First-principles data

GGA-PBE predicts that YAu₄Al₈ (space group I4/mmm, #139) (constrained to the YCu₄Al₈ lattice) has an electronic DOS in a window of about ±0.4 eV centered on the Fermi energy of 0.263 states/eV per atom.

LAK predicts that Co3NiSi8 (space group Cmmm) has an electronic DOS in a window of about ±0.4 eV centered on the Fermi energy of 0.240 states/eV per atom.

optB88-vdW gives Nb₄AlTe₈ (space group F4̄3m, #216) ((111) biaxial strain, ε = +3%) an electronic DOS in a window of about ±0.4 eV centered on the Fermi energy of 0.590 states/eV per atom, an E_strained − E_unstrained of 11.69 meV/atom and an average in-plane stress (σxx + σyy)/2 (tensile > 0) of 2.631 GPa.

AM05 predicts that NbSiC₂ (space group P3m1, #156) has an electronic DOS in a window of about ±0.4 eV centered on the Fermi energy of 0.292 states/eV per atom.